DFT results

| Compound | System | Method | Result |
|---|---|---|---|
| low-cristobalite SiO₂(101) carrying 4.9 single (Q³) SiOH groups per 100 Å² | reaction O-P(NMe2)2* + H2O → O-P(NMe2)(OH)* + HNMe2 (co-reactant's ligand exchange; following O-H* + P(NMe2)3 → O-P(NMe2)2* + HNMe2; the grafted P is bonded to one O of the surface), lateral cell size 1.63 nm² | r2SCAN+rVV10 | TS bond length of the new H-N bond 1.01 angstrom; TS bond length of the new P-O bond 2.02 angstrom; TS bond length of the scissile O-H bond 2.19 angstrom; TS bond length of the scissile P-N bond 2.67 angstrom |
| otherwise bare InN(101̄0) | reaction SiH3* → SiH2* + H* (decomposition of an adsorbed fragment; the group's H moves to a surface N atom that is two bonds from its site, and its Si atom bonds to a surface In atom that is three or more bonds from its site) at two bonded surface atoms (In-H and N-SiH3), lateral cell area of 1.61 nm² | r2SCAN+rVV10 | d(H–N) at the TS (bond formed) 1.41 angstrom; d(Si–In) at the TS (bond formed) 3.37 angstrom; d(Si–H) at the TS (bond cleaved) 1.84 angstrom; lower bound on ν‡ (imaginary mode, absolute value) 1425 cm^-1 |